Pd8AuSn6 in R-3, neutral point defect Pd_i, supercell size: 30 atoms | r2SCAN | electronic density of states near the Fermi level (within about 0.4 eV): 0.364 states/eV per atom
NbRh4Al5 in P4/mmm, (110) surface, 4.2 Å film | HISS (remark: doubtful: the k-mesh, or the interpolation on it, may be too coarse) | electronic density of states near the Fermi level (within about 0.2 eV): 0.300 states/eV per atom
trinickel phosphide (001) in Cmcm, 16.4 Å slab | PBEsol | work function: 4.20 eV
Sc6IrO12 in R-3, neutral Ir interstitial, 38-atom cell, from the pure elements | r2SCAN | defect formation energy: 2.07 eV